{"compound": "Zn6Cu5Ni", "space_group": "Immm, orthorhombic", "method": "DFT-r2SCAN", "orbital-resolved DOS at EF for Ni 3d (eV⁻¹ per Ni atom)": 0.54, "orbital-resolved DOS at EF for Cu 3d (eV⁻¹ per Cu atom)": 0.071, "orbital-resolved DOS at EF for Zn 3d (eV⁻¹ per Zn atom)": 0.008}
{"compound": "Li2HfBr6", "space_group": "P-31c", "method": "r²SCAN+rVV10", "hole effective mass in the ab plane [m₀]": 3.5, "effective hole mass along the crystallographic c axis [m₀]": 0.59}
{"compound": "BaLa2Zn", "space_group": "P4/mmm", "method": "DFT-r2SCAN", "minimum lanthanum–zinc bond distance d_min [Å]": 3.19, "first-neighbor distance r(Ba–Ba) [Å]": 3.90}
{"compound": "Zn2Au2Mg3P4", "space_group": "P-3m1, trigonal", "method": "DFT-HSE06", "calculated band-gap energy (incl. SOC) [eV]": 0.00}
{"compound": "Au3P11", "space_group": "Cm, monoclinic", "method": "DFT-r2SCAN", "Au 5d PDOS per atom integrated over occupied states": 9.6, "occupied Au 5d band centre relative to the VBM [eV]": -4.67, "P 3p PDOS per atom integrated over occupied states": 3.4, "occupied P 3p band centre relative to the VBM [eV]": -5.14}
{"compound": "Pt5Ni6", "space_group": "P1, triclinic", "method": "DFT-r2SCAN", "orbital-resolved DOS at EF for Ni 3d (eV⁻¹ per Ni atom)": 0.82, "orbital-resolved DOS at EF for Pt 5d (eV⁻¹ per Pt atom)": 0.45}
{"compound": "AuCdFrS2", "space_group": "Cmme, orthorhombic", "method": "r²SCAN with spin–orbit coupling", "VB spin splitting [meV]": 0.00, "k-linear spin-splitting coefficient of the valence band [eV Å]": 0.00, "magnitude of the conduction-band spin splitting [meV]": 0.00, "conduction-band spin-splitting coefficient α [eV Å]": 0.00}
{"compound": "Al2GaCa", "space_group": "Pnma, orthorhombic", "method": "DFT-r2SCAN", "real permittivity ε′ at 633 nm": 8.7, "optical dielectric constant (imaginary part, 633 nm)": 24}
{"compound": "PtZn2Li3O6", "space_group": "C2/m, monoclinic", "method": "DFT-r2SCAN", "μ_Pt [μB]": 0.26}
{"compound": "Na3K2I5", "space_group": "C2/m, monoclinic", "method": "r²SCAN+rVV10", "K-site Vzz [×10²¹ V/m²]": -0.16, "ηQ(K)": 0.19, "magnitude of CQ(K) [MHz]": 0.233, "highest ν_NQR(K) [MHz]": 0.117}
{"compound": "LiDyW2O8", "space_group": "P2/c", "method": "DFT-r2SCAN", "elastic stiffness constant C44 [GPa]": 21.6, "elastic stiffness constant C55 [GPa]": 38.8, "elastic stiffness constant C66 [GPa]": 56.2, "elastic stiffness constant C15 [GPa]": -5.3, "elastic stiffness constant C25 [GPa]": 37.2, "elastic stiffness constant C35 [GPa]": 2.0}
{"compound": "Ga8Cu2Pd", "space_group": "C2/m, monoclinic", "method": "DFT-r2SCAN", "density of states at the Fermi level [per eV per atom]": 0.33}